According to DFT (r2SCAN), the nearest metal to an H on metal at interstitial H (charge -1) in amorphous multicomponent oxide with In, Ga and Zn cations in a mole ratio of 4:2:3 (remark: such values missed their lab check; a learned potential made the glass; some sites include a lasting rearrangement of the glass; most sites probably have a lower form) has a magnitude of the ⁶⁷Zn quadrupole coupling constant C_Q, averaged over 8 sites where the metal is Zn of 20.4 MHz, a minimum magnitude of the ⁶⁷Zn quadrupolar coupling constant C_Q over 8 sites where that atom is Zn of 9.2 MHz, a highest absolute value of C_Q(⁶⁷Zn) across 8 Zn-occupied sites of 33.2 MHz, a 1σ spread in the magnitude of C_Q(⁶⁷Zn) across 8 Zn sites of 7.0 MHz and a mean abs(C_Q) of ⁶⁷Zn over 5 sites coordinated by 3 O and 1 H of 22.8 MHz. According to HSE06 on r2SCAN geometries, a metal with a share of the trapped electrons at an O vacancy (charge 0) in amorphous In-Ga-Zn oxide (In:Ga:Zn = 2:1:1) (remark: such values missed their lab check; a learned potential made the glass; some sites may ionize in a larger cell) has a magnitude of the ⁶⁷Zn quadrupole coupling constant C_Q, averaged over 6 sites where the metal is Zn of 23.2 MHz, a minimum magnitude of the ⁶⁷Zn quadrupolar coupling constant C_Q over 6 sites where that atom is Zn of 16.1 MHz, a highest absolute value of C_Q(⁶⁷Zn) across 6 Zn-occupied sites of 45.9 MHz, a 1σ spread in the magnitude of C_Q(⁶⁷Zn) across 6 Zn sites of 11.6 MHz, a gallium-71 quadrupolar coupling magnitude C_Q averaged across 21 sites where the atom is gallium of 20.2 MHz and a minimum absolute ⁷¹Ga quadrupolar coupling constant C_Q among 21 sites where that atom is Ga of 12.0 MHz. According to HSE06 on r2SCAN geometries, the nearest metal to an H on metal at interstitial H (charge -1) in amorphous In-Zn oxide (In:Zn = 1:2) (remark: such values missed their lab check; a learned potential made the glass; some sites may ionize in a larger cell; some sites aren't minima in HSE06; some sites include a lasting rearrangement of the glass; most sites probably have a lower form) has a magnitude of the ⁶⁷Zn quadrupole coupling constant C_Q, averaged over 24 sites where the metal is Zn of 19.4 MHz, a minimum magnitude of the ⁶⁷Zn quadrupolar coupling constant C_Q over 24 sites where that atom is Zn of 8.5 MHz, a highest absolute value of C_Q(⁶⁷Zn) across 24 Zn-occupied sites of 33.2 MHz, a 1σ spread in the magnitude of C_Q(⁶⁷Zn) across 24 Zn sites of 6.9 MHz, a mean abs(C_Q) of ⁶⁷Zn over 15 sites coordinated by 3 O and 1 H of 21.1 MHz and a mean abs(C_Q) of ⁶⁷Zn over 9 sites coordinated by 4 O and 1 H of 16.6 MHz. At the LAK on r2SCAN geometries level, the metal atom (of those within 4 Å) whose 1s level changes most at interstitial H (charge +1) in amorphous multicomponent oxide with In, Ga and Zn cations in a mole ratio of 5:1:6 (remark: such values missed their lab check; a learned potential made the glass; some sites aren't minima in HSE06; some sites include a lasting rearrangement of the glass) shows a magnitude of the ⁶⁷Zn quadrupole coupling constant C_Q, averaged over 17 sites where the metal is Zn of 23.5 MHz, a minimum magnitude of the ⁶⁷Zn quadrupolar coupling constant C_Q over 17 sites where that atom is Zn of 10.5 MHz, a highest absolute value of C_Q(⁶⁷Zn) across 17 Zn-occupied sites of 34.9 MHz and a 1σ spread in the magnitude of C_Q(⁶⁷Zn) across 17 Zn sites of 7.2 MHz. At the HSE06 on r2SCAN geometries level, the metal atom (of those within 4 Å) whose 1s level changes most at interstitial H (charge +1) in amorphous multicomponent oxide with In, Ga and Zn cations in a mole ratio of 5:1:3 (remark: such values missed their lab check; a learned potential made the glass; some sites aren't minima in HSE06; some sites include a lasting rearrangement of the glass) shows a magnitude of the ⁶⁷Zn quadrupole coupling constant C_Q, averaged over 8 sites where the metal is Zn of 25.8 MHz, a minimum magnitude of the ⁶⁷Zn quadrupolar coupling constant C_Q over 8 sites where that atom is Zn of 17.4 MHz, a highest absolute value of C_Q(⁶⁷Zn) across 8 Zn-occupied sites of 46.4 MHz and a 1σ spread in the magnitude of C_Q(⁶⁷Zn) across 8 Zn sites of 10.7 MHz. At the HSE06 on r2SCAN geometries level, the nearest metal to an H on metal at interstitial H (charge -1) in amorphous multicomponent oxide with In, Ga and Zn cations in a mole ratio of 2:1:3 (remark: such values missed their lab check; a learned potential made the glass; some sites aren't minima in HSE06; some sites include a lasting rearrangement of the glass; most sites probably have a lower form) shows a magnitude of the ⁶⁷Zn quadrupole coupling constant C_Q, averaged over 17 sites where the metal is Zn of 19.8 MHz, a minimum magnitude of the ⁶⁷Zn quadrupolar coupling constant C_Q over 17 sites where that atom is Zn of 8.7 MHz, a highest absolute value of C_Q(⁶⁷Zn) across 17 Zn-occupied sites of 39.2 MHz and a 1σ spread in the magnitude of C_Q(⁶⁷Zn) across 17 Zn sites of 7.2 MHz. At the DFT (r2SCAN) level, the metal atom (of those within 4 Å) whose 1s level changes most at an O vacancy (charge +2) in amorphous multicomponent oxide with In, Ga and Zn cations in a mole ratio of 2:1:2 (remark: such values missed their lab check; a learned potential made the glass; some sites include a lasting rearrangement of the glass) shows a magnitude of the ⁶⁷Zn quadrupole coupling constant C_Q, averaged over 12 sites where the metal is Zn of 29.2 MHz, a minimum magnitude of the ⁶⁷Zn quadrupolar coupling constant C_Q over 12 sites where that atom is Zn of 17.6 MHz, a highest absolute value of C_Q(⁶⁷Zn) across 12 Zn-occupied sites of 52.2 MHz, a 1σ spread in the magnitude of C_Q(⁶⁷Zn) across 12 Zn sites of 13.5 MHz, a mean magnitude of the nuclear quadrupole coupling constant C_Q of ⁶⁷Zn over the 3 sites bonded to 3 O of 50.7 MHz and a mean magnitude of the nuclear quadrupole coupling constant C_Q of ⁶⁷Zn over the 9 sites bonded to 4 O of 22.0 MHz. At the DFT (r2SCAN) level, a metal with a share of the trapped electrons at an O vacancy (charge 0) in amorphous multicomponent oxide with In, Ga and Zn cations in a mole ratio of 3:2:1 (remark: such values missed their lab check; a learned potential made the glass) shows a magnitude of the ⁶⁷Zn quadrupole coupling constant C_Q, averaged over 5 sites where the metal is Zn of 20.4 MHz, a minimum magnitude of the ⁶⁷Zn quadrupolar coupling constant C_Q over 5 sites where that atom is Zn of 10.9 MHz, a highest absolute value of C_Q(⁶⁷Zn) across 5 Zn-occupied sites of 27.1 MHz and a 1σ spread in the magnitude of C_Q(⁶⁷Zn) across 5 Zn sites of 6.1 MHz.